{"formula": "bare TiN(100) versus methylated amorphous SiO2 (a model of SiOCH), with 2.8 Si-CH3 and 1.4 OH per nm²", "case": "initial uptake of TiCl4 with no inhibitor, P_prec = 10 Pa", "xc": "transition-state theory on optB88-vdW//r²SCAN+rVV10 (no better than guessing on published processes)", "remark": "r2SCAN+rVV10 missed its lab check on sticking probabilities; first steps on ideal surfaces, not a film's selectivity; one patch of a glass that a learned potential made; the slab may have a lower form; this approach missed its lab check on selectivity; uptake on TiN(100) may be too high", "log₁₀(r(TiN(100))/r(SiOCH)), T = 150 °C": 2.6, "log₁₀(r(TiN(100))/r(SiOCH)), T = 250 °C": 2.9, "log₁₀(r(TiN(100))/r(SiOCH)), T = 350 °C": 3.1}